Computed values

TASK predicts that a Hf dopant on a Sc site in rhombohedral LaScB₂O₆ in No. 148 (site fraction 1/4) has a net spin magnetic moment per cell of 0.996 Bohr magnetons and a highest spin moment of any atom of 0.239 Bohr magnetons.

LAK gives a neutral vacant Ba site in hexagonal BaPdTe in No. 194 (24-atom simulation cell) a theoretical largest spacing between adjacent energy levels near the Fermi level of 0.341 eV and a theoretical energy gap between occupied and unoccupied states of 0.000 eV.

r2SCAN meta-GGA gives the (11-20) surface of CsYMnBr6 in P312 (7.0 Å film) an ionization potential (IP) of 7.04 eV.

HSE06 hybrid DFT predicts that monoclinic Cs₂Cu₂Cd₂SeS₃ in No. 8 has a formation enthalpy of -0.86 eV atom⁻¹.